First-principles data

1. CdGe2O7Sn (Imma), point defect Si_Ge (site 1 of 2), 1 out of 8: DFT (r2SCAN) computed largest eigenvalue gap in the neighborhood of the Fermi level 1.513 eV, computed occupied-unoccupied gap 1.513 eV
2. PSi, freestanding sheet: hybrid DFT (HSE06) computed largest eigenvalue gap in the neighborhood of the Fermi level 2.381 eV, computed occupied-unoccupied gap 2.381 eV
3. Cd5S2Se4Zn (P31m), point defect S_Cd^{0} (next to 1 S and 3 Se), calculated in a cell of 36 atoms: GW (G0W0@r²SCAN) computed largest eigenvalue gap in the neighborhood of the Fermi level 1.067 eV, computed occupied-unoccupied gap 1.067 eV
4. Ag3CsF6 (P1), point defect Cd_Ag (site 1 of 3), 1 out of 9: DFT (PBEsol) computed largest eigenvalue gap in the neighborhood of the Fermi level 1.406 eV, computed occupied-unoccupied gap 0.000 eV